Computed values

CdHgSSe [No. 156] | DFT-HSE06 | computed band-gap energy 0.39 eV
MgBeSe4 [No. 14] | HSE06@PBE | computed band-gap energy 2.12 eV
GaY2BN4 [No. 6] | HSEsol | computed band-gap energy 2.79 eV
ZrTiN2I2 [No. 25], -0.8% axial strain in the [100] direction | PBE+D2 | computed band-gap energy 0.37 eV
YPt3B [No. 221] | SCAN | computed band-gap energy 0.00 eV
IrAs [No. 194], at the lattice parameters of CoAs | DFT (LDA) | computed band-gap energy 0.00 eV
Pb2ZrTiO6 [No. 160], under biaxial strain of -1% in the (0001) plane | HSE03 | computed band-gap energy 3.80 eV
La2AlNiO6 [No. 123] | DFT-PBEsol | computed band-gap energy 0.00 eV